| Compound | Symmetry | Case | Theory | Remark | Result |
|---|---|---|---|---|---|
| amorphous In-Ga-Zn oxide (In:Ga:Zn = 2:1:1) | - | In atom (bonded to 5 O at 2.05 to 2.21 Å), defect-free, quenched sample 3 | r²SCAN with semicore states | such values missed their lab check, which had only other elements; a learned potential made the glass | quadrupole coupling C_Q of ¹¹⁵In 321 MHz |
| orthorhombic (Pca2_1) Hf0.5Zr0.5O2(001) ferroelectric capacitor with W(110) electrodes at zero bias | - | 8 cation planes thick, ordered alloy, bcc W strained to fit the film, abrupt single-domain model, polarization counted from cubic fluorite, with La in place of all the outermost cations and 1/2 O removed for each outermost cation at its top interface, at the top electrode | PBEsol with a finer k-mesh on r²SCAN+rVV10 geometries | the same calculation in r2SCAN+rVV10 missed its lab check; includes any change in the interface's bonding | change in the electron barrier on polarization switching (pointing away from the electrode minus toward it) 0.63 eV |
| clean (001) surface of monoclinic WO3 | - | ordered monolayer of the thiol C12H23F3S (R-SH → RS* + H*, R = 12,12,12-trifluorododecyl, H* on a surface anion), Γ = 1.84 molecules nm⁻², 1/cell | optB88-vdW on rev-vdW-DF2 geometries | not checked against measurements; protons moved, so the layer isn't quite the equation's product | reaction energy per molecule (from the uncoated surface and the gas, negative if favourable) -2.33 eV |
| Co/Si-terminated CoSi(100) with one Si atom 4.4 Å below the surface replaced by Cl | - | - | r²SCAN+rVV10 on rescaled rev-vdW-DF2 geometries | the same calculation in rev-vdW-DF2 missed its lab check on pure metals; the slab may have a lower magnetic state; the clean slab may be magnetic; run without spin, though it may be magnetic | substitution energy (Cl taken from gaseous HCl minus ½ H2, Si returned to solid Si) 5.48 eV |
| CH3CO* + O* -> CH2CO* + OH* on Ir (111) | - | - | RPBE//rev-vdW-DF2 | the barrier may be too low, as DFT didn't follow the whole path | activation barrier from the separately adsorbed reactants 1.39 eV |
| non-crystalline Al2O3 with 7.2 surface OH groups per square nanometer | - | reaction O-[C3H9Si]* + MoOF4 → O-MoOF3* + [C3H9Si]F at a full inhibitor layer of (dimethylamino)trimethylsilane (bound by SiMe3(NMe2) + H* → SiC3H9* + C2H7N; 2.7 per nm²), 1.11 nm² surface unit cell, gas-phase pressure of 10 Pa | transition-state theory on optB88-vdW//r²SCAN+rVV10 | not checked against measurements; an unconfirmed saddle; one patch of a glass that a learned potential made; the slab has a lower form; with estimated vibrations | log10 of the net rate per site in s⁻¹, ignoring competing reactions (250 °C) -4.2; log10 of the net rate per site in s⁻¹, ignoring competing reactions (400 °C) -3.5; log10 of the net rate per site in s⁻¹, ignoring competing reactions (550 °C) -3.1 |
| reaction [Ga(H2O)6]³⁺ + C2H3N3 ⇌ [Ga(C2H3N3)(H2O)5]³⁺ + H2O in aqueous solution | - | ligand, in any protonation state: 1,2,4-triazole | r²SCAN-D4/SMD//B3LYP-D4 with no outer waters | the same calculation in ωB97M-V/SMD missed its lab check; the method's mean absolute error on like measurements is 8.8 log units | log10 of the binding constant at 25 °C 1.7 |
| non-crystalline In-Ga oxide of metal composition In:Ga = 1:2 | - | O atom (bonded to 2 In and 2 Ga at 1.90 to 2.23 Å), no defects, quench #1 | LAK on r²SCAN geometries | such values missed their lab check; a learned potential made the glass | quadrupole coupling C_Q of ¹⁷O -2.75 MHz |
| Rh(C2H4)2(acac)* → Rh(C2H4)2* + acac* on Rh(211) | - | acac: acetylacetonate | harmonic transition-state theory on RPBE//rev-vdW-DF2 | a pose with a barely broken bond is lower | log10 of the backward rate constant in s⁻¹ (300 °C, per site at unit coverages) -2.9 |
| interstitially incorporated H2 molecule in amorphous gallium-zinc oxide (Ga:Zn molar ratio of 5:1) | - | void-adjacent site average | DD-PBE0 + transition-state theory with r²SCAN prefactors | a learned potential made the glass; not checked against measurements | log10 of the lowest-barrier hop's rate per second (charge 0, from H2 to one H on metal and a hydroxyl, at 100 °C) 0.3; log10 of the lowest-barrier hop's rate per second (charge 0, from H2 to one H on metal and a hydroxyl, at 250 °C) 3.6; log10 of the lowest-barrier hop's rate per second (charge 0, from H2 to one H on metal and a hydroxyl, at 400 °C) 5.4 |
| β-Ga2O3 | - | Ni_{Ga}, charge -1, spin 1, on the Ga site with 6 O at a mean 2.00 Å, about Cs symmetry, nucleus: O with 3 Ga at 1.84 to 2.03 Å and 1 Ni at 2.13 Å, 2.13 Å from the atom with the most spin, mean of 2 alike | r²SCAN on HSE06 geometries | - | quadrupole coupling eQVzz/h of ¹⁷O -2.92 MHz; net spin on the atom (in its Voronoi cell) 0.043 electrons |
| ligand substitution [Ru(H2O)6]³⁺ + C6H8N3O2⁻ → [Ru(C6H8N3O2)(H2O)3]²⁺ + 3 H2O in water | - | ligand, in any protonation state: L-histidinate | ωB97M-V/C-PCM//B3LYP-D4 with no outer waters | the same calculation in ωB97M-V/SMD missed its lab check | log10 of the binding constant at 25 °C 55.5 |
| reaction SiF3(NHSiH3) + NH3 → SiH3(NH2) + SiF3(NH2) in aqueous solution | - | in pure water, 1 M undissociated molecules, continuum solvation only | DLPNO-CCSD(T)/CBS//B3LYP-D4 plus ωB97M-V/SMD solvation | checked against only a few measurements | Gibbs energy of reaction at 25 °C 2.5 kJ/mol |
| reaction NH* → H* + N* on Mo/Si-terminated tetragonal MoSi2(110) | - | - | r²SCAN+rVV10//rev-vdW-DF2 | the same calculation in rev-vdW-DF2 missed its lab check | activation barrier from the adsorbed reactant 1.44 eV |
| aluminum nitride AlN | - | H_{i}, defect charge of +1 | HSE06 | - | distance from H to N (the nearest N) 1.01 Å; distance from H to Al (the nearest Al) 1.97 Å; distance from H to Al (the 2nd to 4th nearest Al) 2.33 Å |
| the bcc Mo(110) / 7 atomic planes of hcp Ru(0001) / bcc Mo(110) junction | - | listed from the bottom up, matched at 14:15:14 surface cells, strained by up to 1.8%, each crystal's close-packed rows turned from the last one's by 11° then 11° | r2SCAN | this method missed its lab check; an idealized interface | work of adhesion (between the Ru and the upper Mo) 4.96 J/m² |
| glassy InGaZnO4 | - | O atom (bonded to 1 In, 1 Ga and 1 Zn; to 2 In and 1 Zn without the defect; 1.52 Å from the defect) at interstitial H (charge -1; as a hydroxyl; nearest metals Zn at 2.4 Å, Ga at 2.5 Å, Ga at 2.5 Å, In at 2.7 Å and Zn at 3.2 Å) | r2SCAN | such values missed their lab check; a learned potential made the glass; metals trap two of the electrons, and in HSE06 such forms are almost never as stable as charge +1; includes a lasting rearrangement of the glass | quadrupole coupling C_Q of ¹⁷O 3.89 MHz; field-gradient asymmetry η 0.52 |
| gaseous CF3Br | - | name: bromotrifluoromethane | binary-encounter-Bethe (BEB) theory on Hartree-Fock orbitals with an ωB97M-V threshold | not checked against measurements | total electron-impact ionization cross section at 100 eV 7.61 Å²; total electron-impact ionization cross section at 200 eV 6.61 Å²; total electron-impact ionization cross section at 500 eV 4.20 Å²; total electron-impact ionization cross section at 1000 eV 2.64 Å² |
| thermal ALD of Ru on Ru(0001) from Ru(cod)(CO)3, then O2 | - | doses: 10 Pa for 2 s then 100 Pa for 10 s, with 5 s purges, cod: 1,5-cyclooctadiene | a mean-field microkinetic model on RPBE//rev-vdW-DF2 (worse than guessing on published processes) | this model missed its lab check; the model has no sink for the precursor's carbon, so any that stays limits growth; etching; that may be false, as this functional puts deposition too far uphill; the cycles swing, perhaps falsely, and their mean is taken; etching may be this functional's error | net Ru growth per cycle (400 °C) -0.67 atoms/nm² |
| non-crystalline In-Zn oxide of metal composition In:Zn = 1:1 | - | In atom (bonded to 5 O; 2.58 Å from the defect) at interstitial H (charge +1; as a hydroxyl; nearest metals Zn at 2.2 Å, Zn at 2.4 Å, Zn at 2.5 Å, In at 2.6 Å and In at 2.7 Å) | HSE06 on r²SCAN geometries | such values missed their lab check, which had only other elements; a learned potential made the glass; includes a lasting rearrangement of the glass; the sign means little, as η is near 1 | quadrupole coupling C_Q of ¹¹⁵In -214 MHz |
| beta-Si3N4 | P63/m | B on Si's site next to B on Si's site, charge -1, spin 1/2, about Cs symmetry, nucleus: N with 2 B at 1.71 to 1.73 Å and 1 Si at 1.81 Å, with the most spin | HSE06 | - | net p spin on the atom (in its PAW sphere) 0.547 electrons |
| gas-phase reaction Al(N(CH3)2)2(EtCp) → Al(N(CH3)2)2 + EtCp | - | - | r²SCAN-D4//PBE0-D3(BJ) | not checked against measurements | reaction enthalpy at 298 K 292.6 kJ/mol |
| MoP | P-6m2 | free-standing 0.95 nm diameter [2-1-10] nanowire, 16 atoms per repeat, as Mo8P8, 300 K, current along the wire | RPBE on rescaled r²SCAN geometries | not checked against measurements | ballistic conductance (Fermi level shifted by -0.2 eV) 6.13 G₀; ballistic conductance (Fermi level shifted by -0.1 eV) 5.50 G₀; ballistic conductance (Fermi level shifted by +0.1 eV) 5.32 G₀; ballistic conductance (Fermi level shifted by +0.2 eV) 5.18 G₀ |
| zinc-blende AlP | F-43m | Zr on Al's site | r²SCAN with HSE06 band edges | a further charge may be stable; this method missed its lab check | highest stable charge 1 e; lowest stable charge 0.00 e |
| HfO2 with the monoclinic P21/c structure, Mg acceptors on 3.12% of the cation sublattice, O-site vacancies (1.56%) providing charge compensation | - | Hf31MgO63 SQS supercell, one configuration, matched to the polar phase's (001) plane at +2% biaxial strain, own lowest-energy orientation | PBEsol | not checked against measurements | mean static permittivity (at fixed strain) 17.9; static permittivity normal to the film (at fixed strain, with its long axis in the film's plane and its twofold axis in the film's plane) 20.3; mean optical permittivity 4.86; lowest principal static permittivity (at fixed strain) 15.1; middle principal static permittivity (at fixed strain) 18.2; highest principal static permittivity (at fixed strain) 20.3 |
| gas-phase reaction Pd(tfac)2 → Pd(tfac) + tfac | - | tfac: trifluoroacetylacetonato | ωB97M(2)//PBE0-D3(BJ) | not checked against measurements | bond dissociation enthalpy at 298 K 358.0 kJ/mol |
| isolated system of one neutral silicon atom and one neutral argon atom | - | CM-frame energies, classical scattering off the repulsive wall of the lowest electronic state found | scalar-relativistic MP2 | not checked against measurements | momentum-transfer cross section (at 100 eV) 3.36 Å²; momentum-transfer cross section (at 300 eV) 1.77 Å²; momentum-transfer cross section (at 1000 eV) 0.766 Å²; momentum-transfer cross section (at 3000 eV) 0.323 Å² |
| *Ti(N(CH3)2)2Cl2 + *Al(CH3)2 → *Ti(N(CH3)2)2Cl + *Al(CH3)2Cl on Al3Ti(110) (Al-terminated) | - | - | harmonic transition-state theory on RPBE//rev-vdW-DF2 | further bonds break past the saddle | log10 of the forward rate constant in s⁻¹ (200 °C, per site at unit coverages) 4.9; log10 of the forward rate constant in s⁻¹ (300 °C, per site at unit coverages) 6.2; log10 of the forward rate constant in s⁻¹ (400 °C, per site at unit coverages) 7.1 |
| pristine Ru(0001) compared to a-SiO2 with a surface OH density of 4.1 per nm² | - | initial uptake of bis(ethylcyclopentadienyl)ruthenium after the inhibitor (dimethylamino)trimethylsilane (100 Pa; a layer with a one-molecule gap in each cell wherever it stays), 10 Pa precursor partial pressure | transition-state theory on r²SCAN+rVV10 (no better than guessing on published processes) | this method missed its lab check on sticking probabilities; first steps on ideal surfaces, not a film's selectivity; one patch of a glass that a learned potential made; the slab has a lower form; this approach missed its lab check on selectivity; uptake on Ru(0001) may be too high; uptake on SiO2 may be too high | log10 of the uptake rate on Ru(0001) over that on SiO2 (150 °C) 28.5; log10 of the uptake rate on Ru(0001) over that on SiO2 (250 °C) 24.5 |
| a-Al2O3/a-InGa3Zn2O8 stack | - | In atom (bonded to 5 O at 2.03 to 2.31 Å; 3.1 Å from the defect's centre; 2.4 Å into the amorphous InGa3Zn2O8 from the interface) at an O vacancy with added 2 H (charge +4; 0.7 Å into the amorphous InGa3Zn2O8 from the interface) in a stack | PBEsol ΔSCF on HSE06 geometries | atoms' shifts narrowly missed their lab check; one small model of the interface; includes a wider rearrangement of the stack; the passivant doesn't stay bonded at the defect | core-level In 3d binding-energy shift (relative to the same atom without the defect) 0.83 eV; initial-state part of the In 3d shift (relative to the same atom without the defect) 0.92 eV; final-state (screening) part of the In 3d shift (relative to the same atom without the defect) -0.09 eV |
| clean Co(0001) | - | reaction [C6H17N2Si]* + Hf(NMe2)4 → NMe2* + [C6H17N2Si]Hf(NMe2)3* (Hf(NMe2)4 = tetrakis(dimethylamido)hafnium) at a full inhibitor layer of bis(dimethylamino)dimethylsilane (bound by SiMe2(NMe2)2 → SiC6H17N2* + ½ H2; 0.7 per nm²), 1.47 nm² surface unit cell, gas-phase pressure of 10 Pa | transition-state theory on r²SCAN+rVV10 | not checked against measurements; from a constrained structure, not a true saddle; with estimated vibrations | log10 of the prefactor of the reaction from the adsorbed state in s⁻¹ (250 °C) 13.1; log10 of the rate constant of the reaction from the adsorbed state in s⁻¹ (250 °C) -13.7 |
| reaction Mo((CH3)3CN)2(N(CH3)2)2* → Mo((CH3)3CN)2(N(CH3)2)* + N(CH3)2* on Mo(111) | - | - | RPBE//rev-vdW-DF2 | - | activation barrier from the adsorbed reactant 0.02 eV; energy of the transition state relative to the gas-phase reactant -0.32 eV |